Simulation summary

Within SevenNet-l3i5 (machine-learned potential), MnCaF6 (space group #148) is found to have a V/N of 16.7 Å^3/atom.